Task: estimate the r2SCAN result for Pd4PtAu [P4/mmm].
Answer: states at Fermi level with spin-orbit coupling 1.21 per eV per atom

Task: estimate the r2SCAN result for Au₅Rh [Cm, #8].
Answer: states at Fermi level with spin-orbit coupling 0.47 per eV per atom

Task: estimate the r2SCAN result for ScMgAu2Ga2 [P-3m1].
Answer: states at Fermi level with spin-orbit coupling 0.35 per eV per atom

Task: estimate the r2SCAN result for SnNiPd₂ [P4/mmm, #123].
Answer: states at Fermi level with spin-orbit coupling 0.34 per eV per atom

Task: estimate the r2SCAN+rVV10 result for Ac2Rh2I [P-6m2].
Answer: states at Fermi level with spin-orbit coupling 0.62 per eV per atom

Q: What does r2SCAN give for Ca5Sn3 [I4/mcm]?
A: The states at Fermi level with spin-orbit coupling is 0.27 per eV per atom.

Q: What does r2SCAN give for SnAlPd₁₄ [P4/mmm, #123]?
A: The states at Fermi level with spin-orbit coupling is 0.86 per eV per atom.

Task: estimate the r2SCAN result for Pt3Au2Ga2 [R-3m].
Answer: states at Fermi level with spin-orbit coupling 0.43 per eV per atom

Q: What does r2SCAN give for Sn₃Ir₂Ca₂ [C2/m, #12]?
A: The states at Fermi level with spin-orbit coupling is 0.36 per eV per atom.

Task: estimate the r2SCAN result for Hf₃MgP₄ [P2/c, #13].
Answer: states at Fermi level with spin-orbit coupling 0.33 per eV per atom and cohesive energy with spin-orbit coupling 5.39 eV/atom

Q: What does r2SCAN+rVV10 give for SnY₄SbTe₂ [P2/m, #10]?
A: The states at Fermi level with spin-orbit coupling is 0.25 per eV per atom.

Task: estimate the r2SCAN+rVV10 result for PdRuSb₆ [C2/m, #12].
Answer: states at Fermi level with spin-orbit coupling 0.014 per eV per atom

Q: What does r2SCAN give for BiSc₅ [Cmmm, #65]?
A: The states at Fermi level with spin-orbit coupling is 0.87 per eV per atom.

Task: estimate the r2SCAN result for Al₂AuMo [P4/mmm, #123].
Answer: states at Fermi level with spin-orbit coupling 0.27 per eV per atom

Task: estimate the r2SCAN result for MgHf3 [I4/mmm].
Answer: states at Fermi level with spin-orbit coupling 0.58 per eV per atom and cohesive energy with spin-orbit coupling 4.85 eV/atom

Q: What does r2SCAN give for SnPd₅Ti₆ [Immm, #71]?
A: The states at Fermi level with spin-orbit coupling is 0.85 per eV per atom.

Task: estimate the r2SCAN result for LaIrCuZn [R3m].
Answer: states at Fermi level with spin-orbit coupling 0.57 per eV per atom and cohesive energy with spin-orbit coupling 4.33 eV/atom

Task: estimate the r2SCAN result for Sn₂Au₂Mg₂La [R-3m, #166].
Answer: states at Fermi level with spin-orbit coupling 0.28 per eV per atom

Task: estimate the r2SCAN+rVV10 result for SiTe₃ [Pnma, #62].
Answer: states at Fermi level with spin-orbit coupling 0.06 per eV per atom

Task: estimate the r2SCAN result for Ag2Au4Al [Cmmm].
Answer: states at Fermi level with spin-orbit coupling 0.25 per eV per atom

Task: estimate the r2SCAN+rVV10 result for ZrSrSb₂ [R3m, #160].
Answer: states at Fermi level with spin-orbit coupling 0.24 per eV per atom

Task: estimate the r2SCAN result for Al₃WTi₆ [P2₁/m, #11].
Answer: states at Fermi level with spin-orbit coupling 0.63 per eV per atom and cohesive energy with spin-orbit coupling 4.92 eV/atom

Q: What does r2SCAN+rVV10 give for HfK₂RbI₈ [P2/m, #10]?
A: The states at Fermi level with spin-orbit coupling is 0.08 per eV per atom.

Task: estimate the r2SCAN+rVV10 result for Os₂RbO₈ [P-1, #2].
Answer: states at Fermi level with spin-orbit coupling 0.38 per eV per atom and cohesive energy with spin-orbit coupling 4.88 eV/atom